First-principles data

Task: estimate the HSE06 on r2SCAN geometries result for an H atom (neighbours In at 1.86 Å (which has 4 O), In at 2.02 Å (5 O); nearest O at 2.77 and 2.82 Å) at an O vacancy holding one H (charge 0; as H on metal; the missing O was bonded to 2 In and 1 Ga; nearest metals Ga at 1.8 Å, In at 2.2 Å, In at 2.4 Å, Ga at 3.3 Å and Zn at 3.3 Å) in amorphous InGaZnO4 of low density (4.75 g/cm³) (remark: not checked against measurements; a learned potential made the glass; it may ionize in a larger cell; this form is never the stable one in HSE06).
Answer: ¹H isotropic hyperfine coupling constant 45.4 MHz, weakest principal hyperfine coupling to the hydrogen-1 nucleus 42.2 MHz, principal hyperfine parameter Aii of ¹H (second largest in magnitude) 42.3 MHz and A_max(¹H) (hyperfine principal value of largest magnitude) 51.7 MHz

Q: What does RPBE + Boltzmann transport give for anti-NiAs-type RhB (remark: the same calculation in r2SCAN missed its lab check)?
A: The phonon-limited electrical resistivity along a at 373 K is 12.7 uOhm cm, the electrical resistivity due to phonon scattering at 373 K, current along c is 8.41 uOhm cm and the ρph,avg at 373 K (average over directions) is 10.9 uOhm cm.

Task: estimate the r2SCAN+rVV10 result for a free-standing (101) film of 8 cation layers cut from polar orthorhombic (Pca21) ZrO2 (polar axis c, with 3 × (O replaced by NH) on each face per 37 Å² cell, faces named by its polarization as cut) (remark: not checked against measurements; the film left that phase as it relaxed, and what it became depends on the search).
Answer: avg. cation Bader charge, cation layer no. 1 from positive polar face 2.54 e, avg. cation Bader charge, cation layer no. 2 from positive polar face 2.60 e, avg. cation Bader charge, cation layer no. 3 from positive polar face 2.67 e, avg. cation Bader charge, cation layer no. 4 from positive polar face 2.68 e, avg. cation Bader charge, cation layer no. 5 from positive polar face 2.68 e and avg. cation Bader charge, cation layer no. 6 from positive polar face 2.67 e

Q: What does r2SCAN+rVV10 give for the etch step (*Si)3SiBr + HBr(g) → (*Si)2SiBr2 + *SiH (HBr breaking the Si-Si back bond) on slab of Si(111) whose top-layer atoms are each capped with one H (cell area 1.15 nm²) (remark: not checked against measurements)?
A: The ΔE_ads prior to reaction (< 0 when bound) is -0.19 eV.

Task: estimate the DFT-HSE06 result for MgZr2 (space group R-3m) (r²SCAN geometry).
Answer: ⟨vF⟩ 5.96 ×10⁵ m/s

Q: What does DFT-PBEsol give for monoclinic P21/c Hf0.5Zr0.5O2 with 3.12% cation-site Ba doping and 1.56% of O sites vacant for charge compensation (epitaxially strained to the (001) plane of the polar phase at -3% biaxial strain, in its own lowest-energy orientation, single Zr16Hf15BaO63 SQS) (remark: not checked against measurements)?
A: The mean static dielectric constant at fixed strain is 18.6, the ε⊥ at constant strain (long axis ∥ film normal, twofold axis in the film plane) is 16.3, the average high-frequency dielectric constant ε∞ is 5.18, the minimum principal static dielectric constant (clamped, constant strain) is 15.9, the intermediate principal low-frequency dielectric constant at constant strain, ionic plus electronic is 19.6 and the greatest principal value of the static relative permittivity tensor at zero strain change is 20.3.

Task: estimate the DFT-r2SCAN result for an O atom (bonded to 3 In and 1 Ga; 2.72 Å from the defect) at an O vacancy holding one H (charge -1; as H on metal; the missing O was bonded to 3 In and 1 Ga; nearest metals In at 2.0 Å, Ga at 2.1 Å, In at 2.5 Å, In at 3.3 Å and In at 3.6 Å) in indium gallium oxide (amorphous, 3 In per 1 Ga) (remark: not checked against measurements; a learned potential made the glass; it may ionize in a larger cell; metals trap two of the electrons, and in HSE06 such forms are almost never as stable as charge +1; includes a lasting rearrangement of the glass; without the cell's charged background, about 0.2 eV higher per unit of positive charge; with the core hole its sign may differ).
Answer: initial-state O 1s core-level shift (CLS) from the mean O binding energy in the defect-free film 0.01 eV and O 1s binding energy shift in the initial-state approximation, relative to the same atom without the defect -0.19 eV

Task: estimate the r2SCAN+rVV10 result for V_O at the 180° (010) domain wall in orthorhombic Pca2_1 HfO2 (with the tetragonal pattern kept and the polar layers in register, at -1% biaxial strain across the polar axis, charge +2, defect at (0.25, 0.75, 0.25) of the non-polar parent's cell, 3-fold O site, one defect per 53 Å² of wall, wall moving with oxygen staying in its cation tetrahedron) (remark: not checked against measurements).
Answer: activation energy for motion of an equal area of pristine domain wall 0.213 eV

Task: estimate the LDA + Kubo-Greenwood on PBEsol geometries result for randomly placed Al atoms on Ru sites in Ru (space group P63/mmc) (6.2 per 100 lattice sites, atoms at rest, averaged over directions) (remark: not checked against measurements).
Answer: electrical resistivity in the T → 0 limit 42.3 uOhm cm and residual resistivity per unit defect concentration 6.8 μΩ cm per % of sites

Q: What does DFT-r2SCAN give for InP (space group F-43m) (in shear on (001) along [110], other stresses relaxed)?
A: The ρv² of the slowest elastic wave under 28% shear strain is 6.4 GPa.

Task: estimate the HSE06 on r2SCAN+rVV10 geometries result for a vacancy of Ga paired with O in place of N at the 180° domain wall on (10-10) in wurtzite GaN (the zigzag inversion boundary IDB*, charge -2, defect at (0.333, 0.667, 0) and (0.333, 0.667, -0.5) of the non-polar parent's cell, one defect per 99 Å² of wall) (remark: not checked against measurements; the defect partly reverses its neighbours; uncorrected for its images' field, which can attract the wall).
Answer: defect–wall interaction energy, with attraction counted as positive 0.165 eV and defect energy offset between the two domains, magnitude 0.986 eV

Task: estimate the transition-state theory on r2SCAN+rVV10 result for H2O adsorbed on a full inhibitor layer of bis(dimethylamino)dimethylsilane (bound by SiMe2(NMe2)2 + H* → SiC4H12N* + C2H7N; 1.8 per nm²) on amorphous Al2O3 with 7.2 OH per 100 Å² of surface (in-plane cell area 1.11 nm², pressure of the gas 10 Pa) (remark: this method missed its lab check on layers' densities and losses; one patch of a glass that a learned potential made; the slab has a lower form).
Answer: base-10 logarithm of the equilibrium fractional coverage of the intact adsorbate at 250 °C, without reactions -4.8

Task: estimate the PBEsol on HSE06 geometries result for interstitial H (charge -1; 1.1 Å into the amorphous Si3N4 from the interface; nearest its centre are H at 0.0 Å, Si at 1.5 Å and Si at 2.2 Å) in a stack of Si3N4 on Si(001) (remark: atoms' shifts narrowly missed their lab check; one small model of the interface).
Answer: defect-induced Si 2p core-level binding-energy shift without final-state effects, for an individual atom 1.5 Å from the defect centre -0.94 eV, defect-induced Si 2p core-level binding-energy shift without final-state effects, for an individual atom 2.2 Å from the defect centre -0.35 eV, initial-state N 1s binding-energy shift caused by the defect (one atom 2.4 Å from the defect's centre, the 4th highest in value of 4 sorts there) -0.93 eV, defect-induced N 1s core-level binding energy shift (initial-state approximation, single atom at 2.4 Å from the defect centre, 3rd highest in value of 4 groups there) -0.86 eV, defect-induced initial-state N 1s binding-energy shift for one atom 2.4 Å from the defect center (2nd highest value among 4 site types at that distance) -0.80 eV and change in N 1s binding energy on introducing the defect (initial-state model, single-atom value, highest among 4 kinds of site 2.4 Å from the defect centre) -0.44 eV

Q: What does transition-state theory on ωB97M-V//PBE0-D3(BJ) give for the gas-phase reaction CoHF → Co + HF (remark: not checked against measurements)?
A: The log10(k∞/s⁻¹) at 200 °C is -12.2, the log10(k∞/s⁻¹) at 300 °C is -7.6 and the log10(k∞/s⁻¹) at 400 °C is -4.4.

Q: What does r2SCAN+rVV10 give for 4H-SiC(0001), with one H on each top Si atom, after adsorbing 4.1 HF per nm² (0.98 nm² supercell) (remark: a rebuilt layer, which a real surface needn't reach; from a provisional projection; on the hexagonally stacked one of this polytype's two terraces)?
A: The average ICOHP of the intact C–Si back bonds before surface modification (lifted surface C bonded to 1 added H) is -7.02 eV and the ICOHP_avg of retained C–Si back bonds following the modification step (lifted surface C coordinated by 1 introduced H) is -7.49 eV.

Task: estimate the DFT-HSE06 result for interstitial H in amorphous In-Ga-Zn oxide (In:Ga:Zn = 5:1:6) (mean over 4 sites with 2 Zn around the site) (remark: a learned potential made the glass; probably too shallow; leaves out levels buried in the valence band).
Answer: position of the filled H Kohn–Sham state relative to the CBM at charge -1 -1.68 eV